First-principles data

cubic BAs (F-43m) (-1.2% biaxial strain in the (110) plane) was studied in DFT-PBEsol, where its calculated density equals 5.319 g/cm³, its mean nearest-neighbor separation equals 2.050 Å, its shortest As nearest-neighbour distance equals 2.050 Å, its maximum distance from As to its first-shell neighbors equals 2.063 Å and its perpendicular strain ε⊥ along the (110) normal equals 0.396 %. In the lab, unstrained BAs (zincblende, F-43m) shows a density of 5.22 g/cm³ (300 K).
Na2IBr (P4/mmm, No. 123) was studied in DFT-PBEsol, where its calculated density equals 3.525 g/cm³, its mean nearest-neighbor separation equals 3.094 Å, its I–neighbour distance averaged over the 6 closest atoms equals 3.099 Å and its Br–neighbour distance averaged over the 6 closest atoms equals 3.099 Å.
Within DFT-PBEsol, ScInN2 (P3m1, No. 156) is found to have a calculated density of 5.304 g/cm³, a mean nearest-neighbor separation of 2.107 Å, a lattice constant a of 3.529 Å, a c-axis lattice parameter of 5.450 Å and a ⟨dNN⟩ (Sc site, 4-fold coordination) of 2.099 Å.
LiNaCl2 (P4/mmm, No. 123) was studied in DFT-PBEsol, where its calculated density equals 2.158 g/cm³, its mean nearest-neighbor separation equals 2.686 Å, its Li–neighbour distance averaged over the 6 closest atoms equals 2.687 Å and its Na–neighbour distance averaged over the 6 closest atoms equals 2.687 Å.
AgTi (P4/nmm, No. 129) was studied in DFT-PBEsol, where its calculated density equals 7.880 g/cm³, its mean nearest-neighbor separation equals 2.752 Å, its lattice constant a equals 3.226 Å, its c-axis lattice parameter equals 6.307 Å and its ⟨dNN⟩ (Ag site, 14-fold coordination) equals 2.959 Å. As measured, it has a = 4.11 Å (tP4).
Nb2Si2CN (P4mm, No. 99) was studied in DFT-PBEsol, where its calculated density equals 6.502 g/cm³, its mean nearest-neighbor separation equals 2.053 Å, its lattice constant a equals 3.136 Å, its c-axis lattice parameter equals 6.960 Å and its mean first-shell distance at the Si site equals 1.962 Å.
VGeSi (P4/nmm, No. 129) was studied in DFT-PBEsol, where its calculated density equals 6.265 g/cm³, its mean nearest-neighbor separation equals 2.576 Å, its lattice constant a equals 3.172 Å, its c-axis lattice parameter equals 7.990 Å and its ⟨dNN⟩ (V site, 10-fold coordination) equals 2.612 Å.
Sc2BGe2 (I4/mmm, No. 139) was studied in DFT-r2SCAN, where its calculated density equals 4.243 g/cm³, its mean nearest-neighbor separation equals 2.234 Å, its lattice constant a equals 3.866 Å, its c-axis lattice parameter equals 12.88 Å and its mean first-shell distance at the Ge site equals 1.941 Å.